DFT results

We ran DFT-HSE06 on interstitial Ni in β-Ga2O3 (space group C2/m) (charge +2, 2 unpaired electrons) and found that its Ni self-force constant along the softest principal axis is 13.6 eV/Å², its Ni self-force constant in the principal direction of intermediate stiffness is 17.0 eV/Å² and its on-site spring constant k_max of nickel in the direction of greatest stiffness is 22.8 eV/Å².
When Ni on Hf's site in monoclinic HfO2 (space group P21/c) (charge -2, 2 unpaired electrons) is calculated with DFT-r2SCAN, the Ni self-force constant along the softest principal axis is 8.0 eV/Å², the Ni self-force constant in the principal direction of intermediate stiffness is 8.1 eV/Å² and the on-site spring constant k_max of nickel in the direction of greatest stiffness is 13.5 eV/Å².